Simulation summary

At the SG4 level, SiTaTi (I4/mmm) shows a N(E) within ~0.4 eV of EF of 0.589 states/eV per atom.

At the DFT-r2SCAN level, the C_i^0 defect in GaIn2Mg6 (P-62m) (27-site supercell, all Δμ = 0 relative to the elemental phases) (remark: doubtful) shows a defect formation enthalpy ΔHf of 1.9 eV.